First-principles data

Calculations on amorphous Sb41Te31Se28 with r²SCAN+rVV10 (remark: a learned potential made the glass) yield a harmonic c_V at 500 K of 0.221 J/(g K) and a harmonic c_V at 600 K of 0.222 J/(g K).
Calculations on amorphous Ni60Fe34Cu6 with DFT (r2SCAN) (remark: a learned potential made the glass; some cells are partly ordered) yield a harmonic c_V at 500 K of 0.418 J/(g K) and a harmonic c_V at 600 K of 0.421 J/(g K).